Simulation summary

Al3PAs2 [I-4m2] / PBE / directionally averaged hole effective mass (harmonic mean): 0.267 m0 / G_VRH: 42.19 GPa / polycrystalline Young's modulus (Hill): 105.9 GPa / elastic stiffness c11: 136.8 GPa / elastic stiffness c12: 27.60 GPa